DFT results

Calculations on tetragonal PdBr4 [I41md] with LDA yield an average DOS within approximately ±0.2 eV of the Fermi level of 0.938 states/eV per atom.
Calculations on monoclinic HfZr2N [C2] (under uniaxial strain of +0.5% in the [100] direction) with HSE06 yield an average DOS within approximately ±0.2 eV of the Fermi level of 0.233 states/eV per atom, an E_strain of 0.279 meV/atom and a uniaxial stress (tension positive) of 0.993 GPa.
Calculations on tetragonal Ti2Co [I4/mcm] with LDA yield an average DOS within approximately ±0.2 eV of the Fermi level of 1.392 states/eV per atom.
Calculations on GaAl2PBi2 [P3m1] with r2SCAN yield an average DOS within approximately ±0.2 eV of the Fermi level of 0.075 states/eV per atom.